GaCu$_{4}$Y (Cmmm)
functional: BLYP
electronic density of states near the Fermi level (within about 0.4 eV): 0.470 states/eV per atom

Co$_{2}$TaP$_{2}$ (P$\bar{3}$m1), phosphorus-site tellurium (TeP), 1 in 12
functional: DFT-HSE06
electronic density of states near the Fermi level (within about 0.4 eV): 0.374 states/eV per atom

Hf2Mo2C3Si (P3m1), P substituting for C (site 1 of 6), 5.56% P
functional: HISS
electronic density of states near the Fermi level (within about 0.4 eV): 0.273 states/eV per atom

VSiSb (P4/nmm)
functional: DFT-HSE06
electronic density of states near the Fermi level (within about 0.4 eV): 0.155 states/eV per atom

USb$_{2}$ (P4/nmm)
functional: r2SCAN+SOC
electronic density of states near the Fermi level (within about 0.4 eV): 1.205 states/eV per atom
maximum atom-resolved spin moment: 1.942 Bohr magnetons
largest magnitude of the atomic orbital moment μ$_{L}$: 2.070 Bohr magnetons
lab value: ordered moment = 1.9 μB (ZrSiS type, for U)

W$_{2}$V$_{2}$TaSi$_{10}$ (I4/mmm)
functional: DFT-r2SCAN
electronic density of states near the Fermi level (within about 0.4 eV): 0.266 states/eV per atom

Rh$_{2}$BaB$_{2}$ (I4/mmm)
functional: mBEEF
electronic density of states near the Fermi level (within about 0.4 eV): 0.257 states/eV per atom

Ag$_{4}$Pt (R$\bar{3}$m)
functional: DFT (LDA)
electronic density of states near the Fermi level (within about 0.4 eV): 0.334 states/eV per atom

W, substitutional lanthanum dopant (LaW), 1 in 32
functional: DFT-r2SCAN
electronic density of states near the Fermi level (within about 0.4 eV): 0.440 states/eV per atom

NiCoFeMn (I$\bar{4}$m2)
functional: DFT-r2SCAN
electronic density of states near the Fermi level (within about 0.4 eV): 0.958 states/eV per atom
degree of spin polarisation around E$_{F}$: -42.29 %
maximum atom-resolved spin moment: 3.272 Bohr magnetons

MoTiSe$_{2}$Te$_{2}$ (P3m1), selenium-site phosphorus (PSe) (site 4 of 4), 1 in 12
functional: MN15-L
electronic density of states near the Fermi level (within about 0.4 eV): 0.448 states/eV per atom

AlTa$_{2}$C MAX phase (P6$_{3}$/mmc)
functional: r2SCAN+SOC
electronic density of states near the Fermi level (within about 0.4 eV): 0.302 states/eV per atom